[AM05] Mo (molybdenum), -2.25% equibiaxial strain in (111): DOS within ~0.2 eV of E_F = 0.603 states/eV per atom, average band velocity magnitude at E_F = 8.245 10⁵ m/s, E_strained − E_unstrained = 21.50 meV atom⁻¹, half-trace of the in-plane stress tensor (compression negative) = -10.23 GPa
[HSE06+D3] C2H12F6N6Ti [C2/m]: calculated bandgap energy = 4.48 eV
[HSE] Pt3Se4Te2 [Cm], pressure: 4.5 GPa: calculated bandgap energy = 0.00 eV
[HSE] AgPt2Cr [P4/mmm]: V/N = 15.4 Å^3/atom
[QSGW] BaAl2HfO6 [R32]: calculated bandgap energy = 5.57 eV
[PET-OMat-S (machine-learned potential)] PtPdSi2 [P4mm]: V/N = 14.7 Å^3/atom
[DFT-LDA] Be2Si2P3Bi [C2]: calculated direct band gap = 0.516 eV
[GGA-PBEsol] Ag2SiS3 [P21/c], [010] axis strained uniaxially by +2%: V/N = 20.6 Å^3/atom
[GGA-PBEsol] LiGaS2 [Pmn21]: total energy with respect to the I-42d-ordered phase = 93.82 meV atom⁻¹
[MS2] Mo5V3 [P4/mmm]: DOS within ~0.2 eV of E_F = 0.564 states/eV per atom
[GGA-PBEsol] Cs2SiH6 [Fm-3m], -1% uniaxial strain along [001]: CBM effective mass = 0.42 m0
[HSE] cubic TaBiBa2O6: E_f = -2.61 eV/atom
[r²SCAN] WCr4 [I4/m] (remark: doubtful: the reference from which the result counts may be unsound): E_f = 0.29 eV/atom
[DFT-LDA] Zn3Cr [I4/mmm], spin-paired calculation (remark: doubtful: it includes the strain energy of another functional's geometry): energy relative to the FM-initialized state = 34.86 meV per Cr atom
[GW (G0W0@r2SCAN)] BiBaSe2F [P4/nmm], [110] axis strained uniaxially by +0.5%: calculated direct band gap = 1.132 eV
[GGA-PBEsol] FeHfBC [P4/nmm], +4.5% equibiaxial strain in (001) (remark: not the ground state): V/N = 11.0 Å^3/atom